DFT results

With ωB97M-V/SMD//B3LYP-D4, we obtain for the intermediate in the aqueous cleavage of the Sc-N bond of ScF2(H2O)-NHSc(OH)2(H2O) (a cluster model of ScN) by HF with H3O⁺ (3 further explicit waters, etchant at 1 mol/L, its parts already together, a path on which the metal first binds the new group; at this point: with the bond whole and a new group other than water on the metal) a Sc-N Wiberg bond order (bond to the leaving group) of 0.44, an intrinsic atomic orbital charge on the central Sc of 1.42 e and an intrinsic atomic orbital charge on the leaving N of -0.99 e.
With ωB97M-V/SMD//B3LYP-D4, we obtain for the first intermediate for Sc-N bond breaking with aqueous HF2⁻ as the etching species (ScN represented by the ScF2(H2O)-NHSc(OH)2(H2O) cluster) (3 further explicit waters, etchant at 1 mol/L, a path on which the metal first binds the new group; at this point: with the bond whole and a new group other than water on the metal) a Sc-N Wiberg bond order (bond to the leaving group) of 0.36, an intrinsic atomic orbital charge on the central Sc of 1.41 e and an intrinsic atomic orbital charge on the leaving N of -1.02 e.